Computed values

LuCuIn [No. 157], Zr_Lu, 1 in 9 | MACE-MPA-0 (machine-learned potential) (remark: doubtful: it relaxed to a cell whose proportions differ from the given one's by over 8%) | substitution energy 0.56 eV
LaPdGa2Al4 [No. 123], Cu_Pd, 1 in 4 | DFT (LDA) (remark: doubtful: it includes the strain energy of another functional's geometry) | substitution energy 1.74 eV